DFT results

Task: estimate the r2SCAN+D3(BJ) result for an atomically thin sheet of monoclinic MoSSe (Cm) (number of layers: 1).
Answer: CBM effective mass 0.50 m_e

Q: What does PBE give for TaZrCu (I4mm)?
A: The DOS within ~0.2 eV of E_F is 0.943 states/eV per atom.

Task: estimate the r2SCAN result for an orthorhombic ordered Ge0.5Si0.5O2(010) slab (Cmmm) (6.1 Å thick film).
Answer: calculated E_gap 3.34 eV

Q: What does PBE give for cubic Cs2SrPbF6 (Fm-3m)?
A: The theoretical density is 4.865 g/cc, the average nearest-neighbor distance is 2.621 Å, the unit-cell parameter a is 9.730 Å, the average distance d_avg from Sr to the 6 nearest atoms is 2.411 Å and the average distance d_avg from Pb to the 6 nearest atoms is 2.454 Å.